Calculations on SnSr<sub>3</sub>Ge<sub>2</sub>F<sub>18</sub> (R32, No. 155) with GAM yield an excess enthalpy over a mechanical mixture of P312 SrSnF<sub>6</sub> and P312 SrGeF<sub>6</sub> of -1.476 meV atom⁻¹.